We ran PBEsol with spin–orbit coupling on Ga$_2$Ta$_3$ [P4/mbm, tetragonal] and found that its resistivity ρ at 300 K is 19.0 μΩ·cm. We ran r2SCAN with spin–orbit coupling on conduction electrons in CdAg$_2$GeTe$_4$ [I$\bar{4}$, tetragonal] (remark: The undoped crystal's own electrons and holes change the coefficient by 10 μV/K or more up to 10¹⁸ per cm³ at 600 K and up to 10¹⁹ at 900 K, and the second set's often at heavier doping and lower temperature too. Those values hang on the gap, and on giving electrons and holes the same relaxation time. r2SCAN usually makes a gap too narrow. HSE06 gives these bands a gap of 0.61 eV) and found that its Seebeck coefficient (1e+18 cm⁻³ doping, 300 K) is -152 uV/K, its Seebeck coefficient (1e+19 cm⁻³ doping, 300 K) is -115 uV/K and its Seebeck coefficient (1e+20 cm⁻³ doping, 300 K) is -68 uV/K. When FeSrF$_4$ [I4/mcm, tetragonal] is calculated with r2SCAN+U, the specific isochoric heat capacity c$_v$ at T = 298 K is 0.605 kJ/(kg K). We ran r2SCAN+U on NiLaB$_3$O$_7$ [Cmme, orthorhombic] (remark: without LO-TO splitting) and found that its highest Γ-point phonon frequency is 1170 1/cm.